Calculated properties

formula & space group & method & bulk modulus [GPa] \\
\hline
rhombohedral Al1 Na1 Se2 & R$\bar{3}$m, No. 166 & PBEsol & 51 \\
orthorhombic Al1 As1 In1 P1 & Pmm2, No. 25 & PBEsol & 70 \\
hexagonal Ge1 Nb1 Pd1 & P$\bar{6}$2m, No. 189 & PBEsol & 198 \\
Ir2Si3 & P-3m1 & HSEsol & 242 \\
Mg2Cd4SeTe5 & P3m1 & PBEsol & 41 \\
B3AlP3As & Pmm2 & GFN1-xTB (tight binding) & 127 \\
cubic Ga1 N1 Y3 & Pm$\bar{3}$m, No. 221 & HSE06 & 95 \\
orthorhombic Pt2 Ti1 & Immm, No. 71 & PET-MAD-S 1.6 (machine-learned potential) & 191 \\
WNiSi2 & Cm & MACE-MPA-0 (machine-learned potential) & 188 \\
cubic Ge1 Ir1 Mo1 & F$\bar{4}$3m, No. 216 & HSE06 & 231 \\
rhombohedral Al2 B2 Mg1 O7 & R32, No. 155 & PBEsol & 114 \\
orthorhombic Pt1 Ta1 & Amm2, No. 38 & MACE-MPA-0 (machine-learned potential) & 245 \\